First-principles data

[GGA-PBEsol] α-Al2O3 (R-3c), Mn_Al, charge -1, 5 unpaired electrons: smallest eigenvalue of the on-site force-constant matrix of Mn = 10.0 eV/Å², intermediate principal on-site spring constant k_mid of manganese = 17.0 eV/Å², on-site spring constant k_max of manganese in the direction of greatest stiffness = 17.0 eV/Å²